{"formula": "NiRe2O8", "sg": "P-3m1", "case": "+3% biaxial strain in the (0001) plane", "xc": "r²SCAN+rVV10", "maximum local spin moment [μ_B]": 1.724, "strain energy [meV per atom]": 7.698, "average in-plane stress (tensile positive) [GPa]": 2.682}
{"formula": "SnPbYI7", "sg": "Cm", "xc": "r²SCAN", "⟨dNN⟩ (Y site, 4-fold coordination) [angstrom]": 3.031}
{"formula": "K2HfTeO6", "sg": "Fm-3m", "xc": "PBEsol", "lowest zone-center optical phonon frequency (negative if imaginary) [cm⁻¹]": 137.2, "direction-averaged optical dielectric constant": 4.177, "zero-frequency electronic refractive index (directional average)": 2.044, "optical birefringence (extraordinary minus ordinary)": 0.000}
{"formula": "Ta2MoSi", "sg": "Ama2", "xc": "HSEsol", "calculated bandgap energy [eV]": 0.00}